Computed values

r²SCAN run on VZrO4F (C2/m, No. 12) finished: rms displacement at 298 K (O, a) = 0.102 Å, rms displacement at 298 K (O, b) = 0.112 Å, rms displacement at 298 K (O, c) = 0.099 Å, rms displacement at 298 K (F, a) = 0.089 Å, rms displacement at 298 K (F, b) = 0.164 Å, rms displacement at 298 K (F, c) = 0.091 Å
r²SCAN run on BeZn3O4 (I-42m, No. 121) finished: strongest Raman line = 612 cm-1, strongest Raman line percent of area = 43, strongest Raman line efficiency = 49 ×10⁻⁹ per cm per sr, total Raman efficiency = 120 ×10⁻⁹ per cm per sr, mean electronic permittivity = 3.89
r²SCAN run on Sr3BO3P (P6_3/mmc, No. 194) (remark: without LO-TO splitting) finished: top optical phonon = 1254 cm⁻¹
r²SCAN run on scheelite-type scandium orthovanadate finished: rms displacement along one axis at 298 K (Sc) = 0.072 Å, rms displacement along one axis at 298 K (V) = 0.067 Å, rms displacement along one axis at 298 K (O) = 0.084 Å
r²SCAN run on SnSc3S6 (R-3, No. 148), at 600 K finished: median free path (heat carriers) = 33 nm, median speed (heat carriers) = 2.8 km/s, median lifetime (heat carriers) = 8.7 ps
r2SCAN+rVV10 and r2SCAN run on Ge3Sb2O9 (P6_3/m, No. 176) finished: strongest Raman line = 189 cm-1, strongest Raman line percent of area = 22, strongest Raman line efficiency = 320 ×10⁻⁹ per cm per sr, total Raman efficiency = 1400 ×10⁻⁹ per cm per sr, mean electronic permittivity = 3.55
r²SCAN run on Ca3Li4Si2N6 (C2/m, No. 12) finished: rms displacement at 298 K (Si, a) = 0.059 Å, rms displacement at 298 K (Si, b) = 0.058 Å, rms displacement at 298 K (Si, c) = 0.061 Å, rms displacement at 298 K (N, a) = 0.074 Å, rms displacement at 298 K (N, b) = 0.078 Å, rms displacement at 298 K (N, c) = 0.073 Å
r2SCAN with spin–orbit coupling run on Au2BaF12 (P-4m2, No. 115), conduction electrons finished: Seebeck coefficient at 300 K (doping 1e+18 per cm³) = -644 μV/K, Seebeck coefficient at 300 K (doping 1e+19 per cm³) = -447 μV/K, Seebeck coefficient at 300 K (doping 1e+20 per cm³) = -256 μV/K, Seebeck coefficient at 300 K (doping 1e+21 per cm³) = -97 μV/K
r2SCAN with spin–orbit coupling run on Y3ONS2 (C2/m, No. 12), conduction electrons finished: Seebeck coefficient at 600 K (doping 1e+18 per cm³) = -650 μV/K, Seebeck coefficient at 600 K (doping 1e+19 per cm³) = -452 μV/K, Seebeck coefficient at 600 K (doping 1e+20 per cm³) = -256 μV/K, Seebeck coefficient at 600 K (doping 1e+21 per cm³) = -86 μV/K
r²SCAN run on rhombohedral perovskite AlBiO3 finished: band gap's slope at 300 K (by thermal expansion) = 0.03 meV/K, band gap's zero point shift (by thermal expansion) = 12 meV, band gap's shift at 300 K (by thermal expansion) = 17 meV
r2SCAN with spin–orbit coupling run on Be4Te3Se (P-4m2, No. 115), conduction electrons finished: highest power factor over relaxation time (with a coefficient of at least 100 microvolt per K, 300 K) = 6.1 ×10¹⁰ W/(m K² s), highest power factor over relaxation time (with a coefficient of at least 100 microvolt per K, 900 K) = 43 ×10¹⁰ W/(m K² s)
r2SCAN+U run on Ba4Mn3HfO12 (R-3m), at 300 K finished: frequency below which heat is carried in 100 nm grains (50%) = 79 cm-1, frequency below which heat is carried in 100 nm grains (90%) = 303 cm-1
r2SCAN with spin–orbit coupling run on BiBa2O4 (P1, No. 1) (remark: The undoped crystal's own electrons and holes change the coefficient by 10 μV/K or more up to 10¹⁹ per cm³ at 300 K, up to 10²⁰ at 600 K and up to 10²⁰ at 900 K, and the second set's often at heavier doping and lower temperature too. Those values, of which some even have their sign reversed, hang on the gap, and on giving electrons and holes the same relaxation time. r2SCAN usually makes a gap too narrow. HSE06 gives these bands a gap of 0.59 eV) finished: undoped conductivity over relaxation time (third, 300 K) = 0.00046 ×10¹⁸ per Ω m s, undoped conductivity over relaxation time (third, 600 K) = 0.0051 ×10¹⁸ per Ω m s, undoped conductivity over relaxation time (third, 900 K) = 0.013 ×10¹⁸ per Ω m s
r²SCAN run on X2-scandium monosilicate finished: energy above hull = 15 meV/atom, cohesive energy = 6.92 eV/atom, density = 3.51 g/cm³ [measured: density 3.49 g/cm³]
r2SCAN with spin–orbit coupling run on AgErGe (P-62m, No. 189), conduction electrons (remark: The undoped crystal's own electrons and holes change the coefficient by 10 μV/K or more up to 10²⁰ per cm³ at 300 K, up to 10²¹ at 600 K and up to 10²¹ at 900 K, and the second set's often at heavier doping and lower temperature too. Those values hang on the overlap, and on giving electrons and holes the same relaxation time. r2SCAN can close a real gap. In the DFT code and without spin-orbit coupling, HSE06 gives these bands no gap) finished: Seebeck coefficient at 600 K (doping 1e+18 per cm³) = -15 μV/K, Seebeck coefficient at 600 K (doping 1e+19 per cm³) = -16 μV/K, Seebeck coefficient at 600 K (doping 1e+20 per cm³) = -21 μV/K, Seebeck coefficient at 600 K (doping 1e+21 per cm³) = -28 μV/K
PBEsol on HSE06 bands with spin–orbit coupling run on cristobalite-like germanium(IV) selenide (I-42d, No. 122), p-type carriers finished: drift mobility at 300 K (a) = 48 cm²/(V s), drift mobility at 300 K (c) = 88 cm²/(V s)
r²SCAN run on Sc5Ge3 (P6_3/mcm, No. 193) finished: compliances at 0 K (S11 + S12) = 4.15 1/TPa, compliances at 0 K (S13) = -0.98 1/TPa, compliances at 0 K (S33) = 7.09 1/TPa
r²SCAN run on AlCo2Ta2Sb (I-42d, No. 122), at 600 K finished: frequency below which heat is carried (50%) = 69 cm-1, frequency below which heat is carried (90%) = 140 cm-1
r²SCAN run on Pt2Ta (Cmcm, No. 63) finished: highest mode slope = 1.3 cm-1/GPa, highest mode Gruneisen parameter = 1.83, least Gruneisen parameter of modes from 50 cm-1 = 1.6, bulk modulus = 263 GPa
HSE06 with spin–orbit coupling run on C6H6N4O3Pb (P-1, No. 2), p-type carriers finished: Seebeck coefficient at 300 K (doping 1e+18 per cm³) = 711 μV/K, Seebeck coefficient at 300 K (doping 1e+19 per cm³) = 513 μV/K, Seebeck coefficient at 300 K (doping 1e+20 per cm³) = 315 μV/K, Seebeck coefficient at 300 K (doping 1e+21 per cm³) = 116 μV/K
r2SCAN+rVV10 run on molybdenum sulfoselenide (P-6m2, No. 187) finished: isochoric specific heat at 298 K = 0.317 J/(g K)
r²SCAN run on cesium heptafluoroxenate(VI) (P2_13, No. 198) finished: strongest infrared line = 475 cm-1, strongest infrared line's intensity = 1618 km/mol, total infrared intensity = 2273 km/mol, highest polar longitudinal frequency = 568 cm-1
r²SCAN run on VMgBiO5 (P2_1/c, No. 14) finished: mean phonon frequency (Bi) = 106 cm-1, mean phonon frequency (Mg) = 307 cm-1, mean phonon frequency (V) = 422 cm-1, mean phonon frequency (O) = 423 cm-1
HSE06 with spin–orbit coupling run on CdYbNa2Sb2 (Pmc2_1, No. 26), conduction electrons finished: highest power factor over relaxation time (with a coefficient of at least 100 microvolt per K, 300 K) = 6.6 ×10¹⁰ W/(m K² s), highest power factor over relaxation time (with a coefficient of at least 100 microvolt per K, 600 K) = 22 ×10¹⁰ W/(m K² s)